{"compound": "Ba3NTe", "space_group": "P63/mmc", "method": "r²SCAN", "theoretical density [g/cm^3]": 5.67, "E_hull (compound itself excluded from the hull) [meV atom⁻¹]": 94, "E_coh per atom [eV atom⁻¹]": 3.75, "electronic density of states at the Fermi level N(EF) [per eV per atom]": 0.75}
{"compound": "Mg2BeAsCl3", "space_group": "No. 164", "method": "r²SCAN", "theoretical density [g/cm^3]": 2.73, "E_hull (compound itself excluded from the hull) [meV atom⁻¹]": 12, "E_coh per atom [eV atom⁻¹]": 3.52}
{"compound": "YSb(BF4)2F6", "space_group": "C2221", "method": "r²SCAN", "theoretical density [g/cm^3]": 2.72, "E_hull (compound itself excluded from the hull) [meV atom⁻¹]": 17, "E_coh per atom [eV atom⁻¹]": 4.88}
{"compound": "alpha-aluminium trifluoride", "space_group": "No. 167", "method": "r²SCAN", "theoretical density [g/cm^3]": 3.25, "E_hull (compound itself excluded from the hull) [meV atom⁻¹]": -3852, "E_coh per atom [eV atom⁻¹]": 5.42, "experiment": "density 3.1 g/cm³ (trigonal), cohesive energy 2067.5 kJ/mol (298 K, enthalpy of atomisation at 298.15 K)"}
{"compound": "Er5Rh2Te2", "space_group": "No. 64", "method": "r²SCAN+rVV10", "theoretical density [g/cm^3]": 9.60, "E_hull (compound itself excluded from the hull) [meV atom⁻¹]": 5, "electronic density of states at the Fermi level N(EF) [per eV per atom]": 0.51}
{"compound": "SrCaHf2O6", "space_group": "P21/m", "method": "r²SCAN+rVV10", "theoretical density [g/cm^3]": 7.37, "E_hull (compound itself excluded from the hull) [meV atom⁻¹]": 11, "E_coh per atom [eV atom⁻¹]": 7.16}
{"compound": "Pt2BiSb", "space_group": "No. 59", "method": "r²SCAN+rVV10", "theoretical density [g/cm^3]": 13.80, "E_hull (compound itself excluded from the hull) [meV atom⁻¹]": -3, "E_coh per atom [eV atom⁻¹]": 4.75, "electronic density of states at the Fermi level N(EF) [per eV per atom]": 0.44}
{"compound": "CuNiAsO4", "space_group": "No. 63", "method": "r²SCAN+U", "theoretical density [g/cm^3]": 5.72, "E_hull (compound itself excluded from the hull) [meV atom⁻¹]": 66}
{"compound": "Li3Mg2Al7Sb4Te8", "space_group": "No. 1", "method": "r²SCAN+rVV10", "theoretical density [g/cm^3]": 4.07, "E_hull (compound itself excluded from the hull) [meV atom⁻¹]": 25, "E_coh per atom [eV atom⁻¹]": 3.39}
{"compound": "ordered CoGe0.3Si0.7", "space_group": "No. 26", "method": "r²SCAN", "theoretical density [g/cm^3]": 6.98, "E_hull (compound itself excluded from the hull) [meV atom⁻¹]": 45, "E_coh per atom [eV atom⁻¹]": 4.90, "electronic density of states at the Fermi level N(EF) [per eV per atom]": 0.03}
{"compound": "Cs2CuTaSe4", "space_group": "No. 70", "method": "r²SCAN+rVV10", "theoretical density [g/cm^3]": 5.20, "E_hull (compound itself excluded from the hull) [meV atom⁻¹]": -15, "E_coh per atom [eV atom⁻¹]": 4.26}
{"compound": "RbCu2TaTe2Se2", "space_group": "No. 40", "method": "r²SCAN+rVV10", "theoretical density [g/cm^3]": 5.90, "E_hull (compound itself excluded from the hull) [meV atom⁻¹]": 18, "E_coh per atom [eV atom⁻¹]": 4.14}
{"compound": "BaThSb2", "space_group": "No. 166", "method": "r²SCAN+rVV10", "theoretical density [g/cm^3]": 6.79, "E_coh per atom [eV atom⁻¹]": 4.81}
{"compound": "ZnNiIn4Al4F30", "space_group": "No. 2", "method": "r²SCAN+rVV10", "theoretical density [g/cm^3]": 4.48, "E_hull (compound itself excluded from the hull) [meV atom⁻¹]": 9, "E_coh per atom [eV atom⁻¹]": 4.58}
{"compound": "Y6O6(CN2)2Se", "space_group": "No. 164", "method": "r²SCAN", "theoretical density [g/cm^3]": 4.65, "E_hull (compound itself excluded from the hull) [meV atom⁻¹]": 5, "E_coh per atom [eV atom⁻¹]": 6.80}
{"compound": "Th3SiC", "space_group": "Cmcm", "method": "GGA-PBEsol", "theoretical density [g/cm^3]": 10.60, "E_hull (compound itself excluded from the hull) [meV atom⁻¹]": 46, "electronic density of states at the Fermi level N(EF) [per eV per atom]": 0.77}
{"compound": "KPb7Mo8O32", "space_group": "No. 81", "method": "r²SCAN", "theoretical density [g/cm^3]": 6.46, "E_hull (compound itself excluded from the hull) [meV atom⁻¹]": 17, "E_coh per atom [eV atom⁻¹]": 5.23, "electronic density of states at the Fermi level N(EF) [per eV per atom]": 0.19}
{"compound": "ZnNb35O36", "space_group": "No. 47", "method": "r²SCAN", "theoretical density [g/cm^3]": 7.19, "E_hull (compound itself excluded from the hull) [meV atom⁻¹]": 28, "E_coh per atom [eV atom⁻¹]": 6.75, "electronic density of states at the Fermi level N(EF) [per eV per atom]": 0.36}
{"compound": "CsTi15B24Sb6", "space_group": "P-31m", "method": "r²SCAN+rVV10", "theoretical density [g/cm^3]": 5.21, "E_hull (compound itself excluded from the hull) [meV atom⁻¹]": 56, "E_coh per atom [eV atom⁻¹]": 6.21, "electronic density of states at the Fermi level N(EF) [per eV per atom]": 0.25}
{"compound": "LiAgInAlO4", "space_group": "No. 11", "method": "r²SCAN", "theoretical density [g/cm^3]": 5.96, "E_hull (compound itself excluded from the hull) [meV atom⁻¹]": 87, "E_coh per atom [eV atom⁻¹]": 4.74}
{"compound": "Sr3NTe", "space_group": "No. 221", "method": "r²SCAN", "theoretical density [g/cm^3]": 4.78, "E_hull (compound itself excluded from the hull) [meV atom⁻¹]": 157, "E_coh per atom [eV atom⁻¹]": 3.56, "electronic density of states at the Fermi level N(EF) [per eV per atom]": 0.37}
{"compound": "Co15Ge4Si26", "space_group": "No. 12", "method": "r²SCAN", "theoretical density [g/cm^3]": 5.51, "E_hull (compound itself excluded from the hull) [meV atom⁻¹]": 43, "E_coh per atom [eV atom⁻¹]": 4.95, "electronic density of states at the Fermi level N(EF) [per eV per atom]": 0.33}
{"compound": "Th2P2Te", "space_group": "No. 62", "method": "r²SCAN", "theoretical density [g/cm^3]": 8.06, "E_coh per atom [eV atom⁻¹]": 5.69, "electronic density of states at the Fermi level N(EF) [per eV per atom]": 0.042}
{"compound": "MnCu3", "space_group": "No. 221", "method": "r²SCAN", "theoretical density [g/cm^3]": 8.23, "E_hull (compound itself excluded from the hull) [meV atom⁻¹]": 51, "E_coh per atom [eV atom⁻¹]": 3.72, "electronic density of states at the Fermi level N(EF) [per eV per atom]": 0.45}